formula; symmetry; system; functional; lowest optical phonon at the zone centre (negative if imaginary) [cm⁻¹]
GeS2; I-42d; -; hybrid DFT (HSE06); 97.54
GeHfNi6; P-6m2; -; MACE-MPA-0 (machine-learned potential); 84.82
CaAuP; P63/mmc; -; DFT (r2SCAN); 57.36
Au2W; Immm; -; PET-OMat-S (machine-learned potential); 70.54
PdAu; Pmma; -; N12; 53.45
NiSbO2; C2221; +2% uniaxial strain along [100]; DFT (PBEsol); 69.25
NiAs-type AlAs; P63/mmc; +1% uniaxial deformation along [0001]; DFT (r2SCAN); 159.7
Se5SnZn4; I-4m2; -; PET-MAD-S 1.6 (machine-learned potential); -34.85
Ag2MnPbTe4; I-42m; on the lattice of Ag2HgPbTe4; DFT (r2SCAN); 35.64
ordered Cu2HgSi0.5Ge0.5S4; Pm; +1% uniaxial deformation along [100]; DFT (PBEsol); 33.71
BiBr6KNa2; R3; ε_biax = +0.8% in the (0001) plane; DFT (r2SCAN); 43.92
KSr2Nb3O10; P4/mmm; -; SevenNet-l3i5 (machine-learned potential); -63.87